Computed values

NiAl6Ge2 [P-62m]
functional: DFT (r2SCAN)
interband part of Im ε(ω) at a photon energy of 3 eV: 29
interband part of Im ε(ω) at a photon energy of 5 eV: 5.7

Fe3GeC [C2/c]
functional: DFT (r2SCAN)
minimum Fe–C interatomic distance: 1.91 Å
minimum Fe–Ge interatomic distance: 2.44 Å